Computed values

| compound | space group | case | functional | remark | result |
|---|---|---|---|---|---|
| β-Si3N4(0001) with 6.0 NH2 and 6.0 NH per nm² | - | C atom (in C3H12HfN3; bonded to 3 H and N) of the adsorbed product of the step N-Hf(NH2)(NEtMe)2* + NH3 → N-Hf(NH2)2(NEtMe)* + HNEtMe (earlier: Hf(NEtMe)4 binds at N-H and loses NEtMe as HNEtMe, then NH3 replaces the grafted group's NEtMe with NH2, releasing HNEtMe), coverage 0.67 per nm² | r2SCAN on r2SCAN+rVV10 geometries | the product may have lower forms | net Bader charge of the carbon atom in the ground state 0.37 e; final-state Bader charge of C, including the core-hole charge -0.77 e; number of electrons gained by the adsorbate on core-hole formation from Bader analysis, which overestimates the charge transfer 0.12 |
| alpha-quartz SiO2 | P3221 | Al on Si's site next to C on Si's site, charge -1, atom: C with 4 O at 1.32 to 1.43 Å, part of the defect | r²SCAN | - | net Bader charge on C in the ground state 2.30 e |
| Si(100)-(2×1) with one OH and one H coadsorbed on each dimer in a non-alternating arrangement along the row | - | C atom (in C7H6O; bonded to H and 2 C; one of 5 alike) of reacted benzaldehyde (inserted into a surface Si-Si bond), adsorbate coverage of 0.85 per nm² | r2SCAN on r2SCAN+rVV10 geometries | other products may be lower | net Bader charge of the carbon atom in the ground state -0.06 e; final-state Bader charge of C, including the core-hole charge -1.25 e; number of electrons gained by the adsorbate on core-hole formation from Bader analysis, which overestimates the charge transfer 0.15; initial-state C 1s CLS range over like atoms (max − min) 0.17 eV |
| InP(110) (clean surface) | - | C atom (in C3H9Si; bonded to 3 H and Si; one of 3 alike) of the adsorbed product of the step SiMe3(NMe2) → SiMe3* + NMe2*, adsorbate coverage of 0.68 per nm² | r2SCAN on r2SCAN+rVV10 geometries | the product may have lower forms | net Bader charge of the carbon atom in the ground state -0.67 e; final-state Bader charge of C, including the core-hole charge -1.40 e; number of electrons gained by the adsorbate on core-hole formation from Bader analysis, which overestimates the charge transfer 0.21; initial-state C 1s CLS range over like atoms (max − min) 0.32 eV |
| gaseous tetraethoxozirconium (Zr(OEt)4) | - | C atom (bonded to 2 H, O and C; one of 4 alike), isolated molecular species | r2SCAN on r2SCAN+rVV10 geometries | - | net Bader charge of the carbon atom in the ground state 0.59 e; final-state Bader charge of C, including the core-hole charge -0.52 e |
| gaseous (hexafluoroacetylacetonato)(vinyltrimethylsilane)copper (Cu(hfac)(vtms)) | - | C atom (bonded to H and 2 C), isolated molecular species | r2SCAN on r2SCAN+rVV10 geometries | - | net Bader charge of the carbon atom in the ground state 0.01 e; final-state Bader charge of C, including the core-hole charge -1.24 e |
| clean Ru(0001) surface | - | C atom (bonded to H, N and C, and to Ru of the surface; one of 2 alike) of intact adsorbed pyridine, adsorbate coverage of 0.99 per nm² | r2SCAN on r2SCAN+rVV10 geometries | - | net Bader charge of the carbon atom in the ground state 0.33 e; final-state Bader charge of C, including the core-hole charge -0.80 e; number of electrons gained by the adsorbate on core-hole formation from Bader analysis, which overestimates the charge transfer 0.86 |
| clean Mo(110) surface | - | C atom (bonded to 2 H and 2 C; one of 2 alike) of intact adsorbed tricarbonyl(1,3-cyclohexadiene)ruthenium, adsorbate coverage of 0.89 per nm² | r2SCAN on r2SCAN+rVV10 geometries | - | net Bader charge of the carbon atom in the ground state 0.02 e; initial-state C 1s CLS range over like atoms (max − min) 0.09 eV |
| clean W(110) surface | - | C atom (in C8H23HfN4; bonded to 2 H and N, and to 3 W of the surface) of reacted Hf(NMe2)4 (split into C8H23HfN4 (on W) and H (on W)), adsorbate coverage of 0.88 per nm² | r2SCAN on r2SCAN+rVV10 geometries | other products may be lower | net Bader charge of the carbon atom in the ground state -0.15 e; final-state Bader charge of C, including the core-hole charge -0.90 e; number of electrons gained by the adsorbate on core-hole formation from Bader analysis, which overestimates the charge transfer 0.70 |
| clean cubic TaN(100) in a distorted geometry | - | C atom (in C3H5O2; bonded to 3 H and C) of reacted EtCOOH (split into C3H5O2 (on Ta) and H (on Ta)), adsorbate coverage of 0.65 per nm² | r2SCAN on r2SCAN+rVV10 geometries | the thin slab distorts; the surface is metastable, as it has a lower form; other products may be lower; the hole is probably overscreened in this small cell; a charge-transfer final state, so the main line may lie higher | final-state Bader charge of C, including the core-hole charge -1.15 e; number of electrons gained by the adsorbate on core-hole formation from Bader analysis, which overestimates the charge transfer 0.54 |
| TiN(111), with a full layer of O in the places of the next N, and H on one O in three | - | C atom (bonded to 3 H and Ga; one of 3 alike) of intact adsorbed GaMe3, coverage 1.08 per nm² | r2SCAN on r2SCAN+rVV10 geometries | an idealized termination | net Bader charge of the carbon atom in the ground state -0.43 e |
| NiAl(110) (clean surface) | - | C atom (in C2H5; bonded to 3 H and C) of reacted GaEt3 (split into C4H10Ga (on Al and Ni) and C2H5 (on Al and Ni)), adsorbate coverage of 1.08 per nm² | r2SCAN on r2SCAN+rVV10 geometries | other products may be lower | net Bader charge of the carbon atom in the ground state 0.00 e; final-state Bader charge of C, including the core-hole charge -1.10 e; number of electrons gained by the adsorbate on core-hole formation from Bader analysis, which overestimates the charge transfer 0.51 |
| clean Rh(111) surface | - | C atom (bonded to H and 2 C, and to Rh of the surface; one of 2 alike) of intact adsorbed thiophene, adsorbate coverage of 1.01 per nm² | r2SCAN on r2SCAN+rVV10 geometries | at best metastable, as a reacted form is lower | net Bader charge of the carbon atom in the ground state -0.07 e; final-state Bader charge of C, including the core-hole charge -1.17 e; number of electrons gained by the adsorbate on core-hole formation from Bader analysis, which overestimates the charge transfer 0.85 |
| gaseous tris(acetylacetonato)iridium (Ir(acac)3) | - | C atom (bonded to H and 2 C; one of 3 alike), isolated molecule | r2SCAN on r2SCAN+rVV10 geometries | - | net Bader charge of the carbon atom in the ground state 0.04 e; final-state Bader charge of C, including the core-hole charge -1.29 e |
| hydroxylated α-Al2O3 (0001) facet with bridge-bonded OH at a surface concentration of 15.3/nm² | - | C atom (in C6H16HfN2; bonded to 3 H and C; one of 2 alike) of the adsorbed product of the step O-H* + O-Hf(NEtMe)3* → (O)2Hf(NEtMe)2* + HNEtMe (earlier: Hf(NEtMe)4 binds at O-H and loses NEtMe as HNEtMe), adsorbate coverage of 0.73 per nm² | r2SCAN on r2SCAN+rVV10 geometries | the product may have lower forms | net Bader charge of the carbon atom in the ground state 0.03 e; final-state Bader charge of C, including the core-hole charge -1.13 e; number of electrons gained by the adsorbate on core-hole formation from Bader analysis, which overestimates the charge transfer 0.12; initial-state C 1s CLS range over like atoms (max − min) 0.20 eV |
| 4H-SiC | P63mc | B on C's site next to interstitial O, 4H polytype, charge -1, on the C site with 4 Si at 1.89 Å | r²SCAN | - | average Bader charge of 3 C atoms 3.1 Å from the defect center -2.75 e; average Bader charge of 2 C atoms 3.4 Å from the defect center -2.77 e; Bader charge of one C atom 3.5 Å from the defect center -2.72 e; Bader charge of one Si atom 4.2 Å from the defect center 2.77 e |
| amorphous InGaZnO4 with a surface OH density of 6.9 nm⁻² | - | C atom (bonded to H, O and 2 C) of intact adsorbed AlMe2(OiPr), adsorbate coverage of 0.86 per nm² | r2SCAN on r2SCAN+rVV10 geometries | one small patch, and a learned potential made the glass; the surface is metastable, as it has a lower form; a bond of the surface opens | net Bader charge of the carbon atom in the ground state 0.48 e; final-state Bader charge of C, including the core-hole charge -0.56 e; number of electrons gained by the adsorbate on core-hole formation from Bader analysis, which overestimates the charge transfer 0.13 |
| hydroxylated monoclinic HfO2(-111) surface (2.3 terminal OH/nm², 2.3 bridging OH/nm²) | - | C atom (in C6H17HfN2O; bonded to 3 H and N; one of 2 alike) of the adsorbed product of the step O-Hf(NEtMe)3* + H2O → O-Hf(NEtMe)2(OH)* + HNEtMe (earlier: Hf(NEtMe)4 binds at O-H and loses NEtMe as HNEtMe), adsorbate coverage of 0.76 per nm² | r2SCAN on r2SCAN+rVV10 geometries | the product may have lower forms | net Bader charge of the carbon atom in the ground state 0.39 e; final-state Bader charge of C, including the core-hole charge -0.73 e; number of electrons gained by the adsorbate on core-hole formation from Bader analysis, which overestimates the charge transfer 0.17; initial-state C 1s CLS range over like atoms (max − min) 0.07 eV |
| clean NiSi(010) (Pnma setting, b the shortest axis) | - | C atom (bonded to 3 H and C) of intact adsorbed EtOH, adsorbate coverage of 0.89 per nm² | r2SCAN on r2SCAN+rVV10 geometries | the thin slab distorts; the surface is metastable, as it has a lower form; the hole is probably overscreened in this small cell | final-state Bader charge of C, including the core-hole charge -1.12 e; number of electrons gained by the adsorbate on core-hole formation from Bader analysis, which overestimates the charge transfer 0.31 |
| gaseous bis(ethylcyclopentadienyl)ruthenium (Ru(EtCp)2) | - | C atom (bonded to 2 H and 2 C; one of 2 alike), isolated molecular species | r2SCAN on r2SCAN+rVV10 geometries | - | net Bader charge of the carbon atom in the ground state 0.12 e; final-state Bader charge of C, including the core-hole charge -1.06 e |
| gaseous propionic acid (EtCOOH) | - | C atom (bonded to 2 O and C), isolated molecular species | r2SCAN on r2SCAN+rVV10 geometries | - | net Bader charge of the carbon atom in the ground state 1.58 e; final-state Bader charge of C, including the core-hole charge 0.50 e |
| Ir(111), with a quarter layer of O in fcc hollows (2×2) | - | C atom (bonded to 3 C and Pt) of intact adsorbed Pt(MeCp)Me3, coverage 0.98 per nm² | r2SCAN on r2SCAN+rVV10 geometries | - | net Bader charge of the carbon atom in the ground state -0.10 e; final-state Bader charge of C, including the core-hole charge -1.20 e; number of electrons gained by the adsorbate on core-hole formation from Bader analysis, which overestimates the charge transfer 0.62 |
| gaseous tris(dimethylamido)aluminium dimer ([Al(NMe2)3]2) | - | C atom (bonded to 3 H and N; C-N 1.48 Å; one of 4 alike), isolated molecular species | r2SCAN on r2SCAN+rVV10 geometries | - | net Bader charge of the carbon atom in the ground state 0.28 e; final-state Bader charge of C, including the core-hole charge -0.78 e; initial-state C 1s CLS range over like atoms (max − min) 0.13 eV |
| hydroxylated monoclinic ZrO2(-111), with 4.5 bridging OH per nm² | - | C atom (in C3H5O2; bonded to 2 O and C) of reacted EtCOOH (split into C3H5O2 (on Zr) and H (on O)), coverage 0.75 per nm² | r2SCAN on r2SCAN+rVV10 geometries | other products may be lower; less sure, as electrons probably drifted into a level that the hole pulls down | final-state Bader charge of C, including the core-hole charge 0.48 e; number of electrons gained by the adsorbate on core-hole formation from Bader analysis, which overestimates the charge transfer 0.21 |
| bare Cu(111) | - | C atom (in CO; bonded to O, and to 3 Cu of the surface) of reacted COS (split into CO (on Cu) and S (on Cu)), coverage 1.14 per nm² | r2SCAN on r2SCAN+rVV10 geometries | other products may be lower | net Bader charge of the carbon atom in the ground state 0.74 e; final-state Bader charge of C, including the core-hole charge 0.05 e; number of electrons gained by the adsorbate on core-hole formation from Bader analysis, which overestimates the charge transfer 1.17 |
| Al2Cu | I4/mcm | C_i migration, at the highest-energy transition state for diffusion along [001], C coordinated by 5 Al and 2 Cu | r²SCAN | - | C Bader charge -2.70 e; volume of the C atom's Bader basin 16.9 Å3 |
| gaseous dicarbonyl(cyclopentadienyl)(ethyl)ruthenium (RuCpEt(CO)2) | - | C atom (bonded to H, 2 C and Ru; one of 5 alike), isolated molecular species | r2SCAN on r2SCAN+rVV10 geometries | - | net Bader charge of the carbon atom in the ground state -0.12 e; final-state Bader charge of C, including the core-hole charge -1.22 e; initial-state C 1s CLS range over like atoms (max − min) 0.12 eV |
| AlN(10-10) with coadsorbed NH2 and H, one on each first-layer Al and N atom, respectively | - | C atom (in C9H24HfN3; bonded to 2 H, N and C; one of 3 alike) of the adsorbed product of the step N-H* + Hf(NEtMe)4 → N-Hf(NEtMe)3* + HNEtMe, adsorbate coverage of 1.08 per nm² | r2SCAN on r2SCAN+rVV10 geometries | the product may have lower forms | net Bader charge of the carbon atom in the ground state 0.41 e; final-state Bader charge of C, including the core-hole charge -0.73 e; number of electrons gained by the adsorbate on core-hole formation from Bader analysis, which overestimates the charge transfer 0.12; initial-state C 1s CLS range over like atoms (max − min) 0.08 eV |
| clean Pt(111) surface | - | C atom (in C10H9Ru; bonded to H, 2 C and Ru; one of 9 alike) of the adsorbed product of the step RuCp2 → C10H9Ru* + H* (RuCp2 dissociates at a C-H bond of a ring), adsorbate coverage of 0.94 per nm² | r2SCAN on r2SCAN+rVV10 geometries | the program warned about the relaxation's electronic state; the product may have lower forms | net Bader charge of the carbon atom in the ground state -0.07 e; initial-state C 1s CLS range over like atoms (max − min) 0.59 eV |
| gaseous tris(tert-butyl)aluminium (Al(tBu)3) | - | C atom (bonded to 3 H and C; one of 9 alike), isolated molecular species | r2SCAN on r2SCAN+rVV10 geometries | - | net Bader charge of the carbon atom in the ground state 0.01 e; final-state Bader charge of C, including the core-hole charge -1.08 e; initial-state C 1s CLS range over like atoms (max − min) 0.21 eV |
| gaseous acetone | - | C atom (bonded to 3 H and C; one of 2 alike), isolated molecule | r2SCAN on r2SCAN+rVV10 geometries | - | net Bader charge of the carbon atom in the ground state -0.04 e; final-state Bader charge of C, including the core-hole charge -1.11 e |